Formula, Case, Functional, Remark, Result
amorphous HfO2 with 6.7 OH/nm², "H2O adsorbed on a full inhibitor layer of hexafluoroacetylacetone (enol) (bound by Hhfac + OH* → C5HO2F6* + H2O; 2.5 per nm²), 1.19 nm² cell", optB88-vdW//r²SCAN+rVV10, r2SCAN+rVV10 missed its lab check on layers' densities and losses; one patch of a glass that a learned potential made, "molecular adsorption energy, E(surface + molecule) − E(surface) − E(molecule) -0.77 eV"
"SiH3(NMe2) adsorbed on hydroxylated β-Ga2O3(010), with 5.8 terminal OH and 5.8 bridging OH per nm²", "coverage 0.73 per nm², intact", r²SCAN+rVV10, not checked against measurements, "adsorption energy, negative when adsorption is favourable -0.76 eV"
amorphous phase of In-Ga-Zn-O with 4:1:1 cation stoichiometry, "O atom (bonded to 3 In; 2.80 Å from the defect) at an O vacancy holding two H (charge +2; as one H on metal and a hydroxyl; the missing O was bonded to 4 In; nearest metals In at 2.1 Å, In at 2.2 Å, In at 2.3 Å, In at 2.7 Å and In at 3.6 Å)", LAK on r²SCAN geometries, such values missed their lab check; a learned potential made the glass; includes a lasting rearrangement of the glass, NQCC C_Q for ¹⁷O 5.06 MHz
S-for-Al substitution at the coincidence-type interphase boundary between (111)-oriented Al3Sc and (0001)-oriented Ru, "one solute atom per 0.87 nm², matched at 3:13 surface cells, rotated by 16.1°, Ru strained by 2.7% and 2.7%", r2SCAN, "this method missed its lab check; an idealized interface, with no sites tried inside the Ru; the two sides sheared, so it depends on the coverage; the conductor would break within itself first", "ΔW_sep per solute atom (Rice-Wang), solute on the Al3Sc fracture surface, negative for embrittlement -0.87 eV; areal change in work of separation caused by the solute (negative if embrittling), solute on the Al3Sc fracture surface -0.16 J m⁻²"